monoclinic HfO2, Sc_Hf–Li_i pair, charge +1, spin 1/2, about C1 symmetry, nucleus: O with 1 Li at 2.07 Å, 2 Hf at 2.08 to 2.16 Å and 1 Sc at 2.10 Å, 2.62 Å from the atom with the most spin by DD-PBE0 on HSE06 geometries → ¹⁷O isotropic hyperfine coupling constant -15.0 MHz, anisotropic ¹⁷O hyperfine coupling constant b (A∥ = a + 2b) -14.8 MHz, e²qQ/h for ¹⁷O -2.15 MHz, Voronoi atomic spin population ρ 0.089 electrons
planar-constrained hexagonal h-GaN with 25% of the cations replaced by Ca and 25% by Sn, 0 GPa, Ga24Ca12Sn12N48 quasirandom supercell, single configuration by HSE06 on r²SCAN+rVV10 geometries (remark: not checked against measurements) → valence band offset relative to the wurtzite phase (anion-aligned) 0.19 eV, shift of the conduction band minimum from its wurtzite-phase value, referenced to the anions 0.12 eV
(10-10) facet of wurtzite-structure ZnO, bare before replacement of O by 2 F at 4.5 nm⁻², recoil ejection of ZnF from the surface, outward-normal kick to the whole ZnF group incl. shared ligands, 1 Zn-O, 4 Zn-F and 1 F-Zn bonds to the surface, Zn 0.88 Å below the highest atom, 1.34 nm² cell, 0 K by RPBE on r²SCAN geometries (remark: not checked against measurements) → ΔE for removal of neutral ZnF to infinity (all atoms frozen) 6.15 eV
non-crystalline Al3O3N, one triplet O2 molecule, most stable site in a single supercell, center 2.43 Å from the nearest unperturbed host atom, shortest guest–host distance d(O–O) = 2.54 Å, static by r²SCAN+rVV10 (remark: a learned potential made the glass; bonds of the glass change; the search can miss sites where the gas takes an electron or reacts) → highest harmonic frequency from the guest-only partial Hessian 1560 cm⁻¹, 2nd highest harmonic frequency of the guest (host atoms fixed) 240 cm⁻¹, rigid-host harmonic frequency ω of guest mode 3 (in descending order of frequency) 210 cm⁻¹, 4th highest harmonic frequency of the guest (host atoms fixed) 180 cm⁻¹, 5th highest harmonic frequency of the guest (host atoms fixed) 160 cm⁻¹, 6th highest harmonic frequency of the guest (host atoms fixed) 70 cm⁻¹
amorphous SiO2 grafted with 4.1 Si-CH3 per nm², recoil ejection of Si from the surface, single recoil event of 28.22 eV, Si knocked outward at 0° to the surface normal, starting 5.60 Å below the highest atom, 4 Si-O bonds to the substrate, 1.45 nm² supercell at 0 K by r²SCAN molecular dynamics (remark: a learned potential made the glass) → net potential-energy increase ΔE_p after 117.99 fs 23.65 eV, net potential-energy increase ΔE_p after 135.99 fs 23.47 eV
reactant complex (RC) of the protolysis Ga(OH)F2(g) + H2O(g) → Ga(OH)2F(g) + HF(g), spin singlet by PBE0-D3(BJ)//ωB97X-D3(BJ) (remark: not checked against measurements) → relative enthalpy ΔH at 298 K (isolated reactants taken as zero) -88.2 kJ/mol
Al in Fm-3m, substitutional Nb on the Al site at the 1/2⟨110⟩ edge dislocation, Burgers vector b = 1/2⟨110⟩, ξ = ⟨112⟩, glide on (111), linear defect density of 1 per 9.8 Å by PBEsol (remark: the same calculation in r2SCAN missed its lab check; only the best place tried, as it's hardly bound or is repelled) → defect–dislocation interaction energy, with attraction counted as positive -0.04 eV
(2×1)-reconstructed Si(100) surface with each dimer atom capped by a single H, etch step (*Si)2(*SiH)Si• + CH3F(g) → (*Si)2(*SiH)SiF + CH3(g) (the dangling bond taking F from CH3F), supercell cross-section 1.18 nm² by transition-state theory on rev-vdW-DF2//r²SCAN+rVV10 (remark: r2SCAN+rVV10 missed its lab check on barriers; semilocal DFT tends to lower or remove radicals' barriers) → log base 10 of the number of barrier crossings per second per open site from the gas at 25 °C and 1 Torr -3.7, log base 10 of the number of barrier crossings per second per open site from the gas at 250 °C and 1 Torr -0.4, log base 10 of the number of barrier crossings per second per open site from the gas at 600 °C and 1 Torr 1.6, log₁₀[k(25 °C)/s⁻¹] for reaction from the adsorbed complex 2.6, log₁₀[k(250 °C)/s⁻¹] for reaction from the adsorbed complex 7.0